First-principles data

When trigonal Zr3TaW8 [P3m1, #156] is calculated with DFT (r2SCAN), the formation energy is -0.07 eV/atom.
When the (010) monoclinic Cd2P3I surface [C2/c, #15] (13.9 Å thick) is calculated with PET-OMat-S+D3(BJ) (machine-learned potential), the surface energy is 0.90 J/m2.
When the (110) surface of W3MoCr2 [P4/mmm] (6.5 Å film) is calculated with DFT (PBEsol), the surface energy is 3.45 J/m2.
We ran r2SCAN+rVV10 on the (010) orthorhombic RuNi5 surface [Pmmn, #59] (11.2 Å thick) (remark: doubtful: it includes the strain energy of another functional's geometry) and found that its surface energy is 2.75 J/m2.
We ran SevenNet-l3i5 (machine-learned potential) on the (11-20) rhombohedral BaMgCu2 surface [R-3m, #166] (4.5 Å thick) and found that its surface energy is 0.51 J/m2.
We ran LDA+U on the (001) orthorhombic HfTi2GeO8 surface [Immm, #71] (9.8 Å thick) and found that its electron affinity is 5.40 eV.
We ran MS0 on the (10-10) rhombohedral ScHfP2 surface [R-3m, #166] (6.4 Å thick) and found that its density of states within about 0.2 eV of the Fermi level is 0.640 states/eV per atom.
When tetragonal HfTaAu [P4/nmm, #129] is calculated with hybrid DFT (HSE06), the computed band gap is 0.00 eV.
When Ni5CuAl4 [P4/mmm] is calculated with DFT (r2SCAN) (remark: doubtful), the density of states within about 0.2 eV of the Fermi level is 0.480 states/eV per atom.
When the (110) tetragonal Fe4NiAl5 surface [P4/mmm, #123] (8.1 Å thick) is calculated with BEEF-vdW, the computed band gap is 0.00 eV.
We ran DFT-LDA on the point defect H_i (q = 0) in hexagonal Zr4C3P [P63/mmc, #194] (cell size N_atoms = 48) and found that its density of states within about 0.4 eV of the Fermi level is 0.221 states/eV per atom.
We ran HSEsol on monoclinic Ca2PbSnO6 [P21/c, #14] and found that its computed band gap is 2.76 eV.
When the (100) orthorhombic Co3B surface [Pnma, #62] (12.7 Å thick) is calculated with r2SCAN+rVV10, the work function is 4.59 eV.
We ran r2SCAN+SOC on a neutral Cu-on-Ag antisite (site 2 of 4) in Ag7Cu2 [C2/m] (27-atom cell, Cu-rich) (remark: doubtful: it includes the strain energy of another functional's geometry) and found that its formation energy is 0.31 eV.
When the (10-11) rhombohedral Ti7Co6 surface [R-3m, #166] (8.3 Å thick) is calculated with DFT (r2SCAN), the mean distance to the nearest neighbour is 2.401 Å, the distance between the film's outermost nuclei is 7.589 Å and the shortest distance between two atoms is 2.344 Å.
When orthorhombic LaInOSe2 [Aem2, #39] is calculated with hybrid DFT (HSE06), the computed smallest direct gap is 1.977 eV.
When the point defect Ge_i (q = 0) in trigonal Ca3In4Ge2 [P31m, #157] (27-atom supercell, referenced to the pure elements) is calculated with r2SCAN+SOC (remark: doubtful: it includes the strain energy of another functional's geometry), the formation energy is 1.93 eV.
We ran hybrid DFT (HSE06) on a (100) film of SrPd2InSn (about 9 Å thick (on the ordered crystal's own axes), with Si for the outermost Sn) and found that its work function is 3.58 eV.
We ran DFT (r2SCAN) on tetragonal W2Cu5Pt7Ni2 [I-42m, #121] and found that its density of states within about 0.4 eV of the Fermi level is 0.665 states/eV per atom.
We ran DFT (r2SCAN) on the point defect Sn_Mg in trigonal MgRhGa [P31m, #157] (1/9 substitution) and found that its density of states within about 0.4 eV of the Fermi level is 0.360 states/eV per atom.
When SrPb2Te3 [Immm] is calculated with LDA (VWN), the hole mass (harmonic mean over directions) is 0.171 m_e.
We ran DFT (r2SCAN) on the point defect Ta_Ru (q = 0) (14-fold site) in tetragonal TaRu3Si2 [P4/mmm, #123] (cell size N_atoms = 24) and found that its density of states within about 0.4 eV of the Fermi level is 0.536 states/eV per atom.
We ran BEEF-vdW on the (110) orthorhombic BaHg2 surface [Imma, #74] (6.5 Å thick) and found that its density of states within about 0.2 eV of the Fermi level is 0.923 states/eV per atom.
When the point defect Ga_Hg in monoclinic HgSbTeI [Cm, #8] (1/6 substitution) is calculated with hybrid DFT (HSE06) (remark: doubtful: it includes the strain energy of another functional's geometry), the substitution energy is 0.68 eV.
When the (11-20) trigonal BaRhO6I surface [P312, #149] (7.9 Å thick) is calculated with DFT (r2SCAN), the ionization energy is 5.56 eV.
We ran GAM on tetragonal V3W5 [P4/mmm, #123] and found that its density of states within about 0.2 eV of the Fermi level is 0.605 states/eV per atom.
When the (010) orthorhombic IrCo surface [Pnma, #62] (8.4 Å thick) is calculated with hybrid DFT (HSE06), the density of states within about 0.2 eV of the Fermi level is 0.422 states/eV per atom, the spin polarisation near the Fermi level is 4.89 % and the largest spin moment on one atom is 2.403 μB.
When the point defect V_Se (q = 0) (next to 2 Cu, 1 Rh and 1 Se) in monoclinic Cu2RhSe4 [P2/m, #10] (cell size N_atoms = 28) is calculated with r2SCAN+D3(BJ), the density of states within about 0.4 eV of the Fermi level is 0.440 states/eV per atom.
When the (010) orthorhombic YWO4 surface [Cmmm, #65] (3.4 Å thick) is calculated with DFT (PBEsol) (remark: doubtful), the work function is 3.51 eV.
We ran HLE17 on the point defect O_Cl (3-fold site) in rhombohedral Na2Mn3Cl8 [R-3m, #166] (1/16 substitution) and found that its computed widest gap near the Fermi level is 2.639 eV and its computed gap between filled and empty levels is 0.000 eV.
We ran rMS-RPBEl on the point defect Cu_Co in tetragonal YTi2Co2 [I4/mmm, #139] (1/10 substitution) (remark: doubtful: it includes the strain energy of another functional's geometry) and found that its substitution energy is 0.53 eV.
When the point defect Ti_Al (q = 0) in trigonal TiNb5Al2C4 [P-3m1, #164] (48-atom supercell, referenced to the pure elements) is calculated with SG4 (remark: doubtful: it includes the strain energy of another functional's geometry), the formation energy is 1.01 eV.